{"formula": "O vacancy near the interface of amorphous Al2O3 on monolayer WSe2", "case": "at a depth of 4.3 Å in amorphous Al2O3 from interface 2, 3-fold coordinated by Al", "xc": "TASK", "remark": "one site in one model; shallow levels aren't counted; includes a wider rearrangement of the stack; the defect moves or rebonds away from this site; a lower structure may be missing", "energetically favoured defect charge q throughout the energy gap of single-layer WSe2 [e]": 2}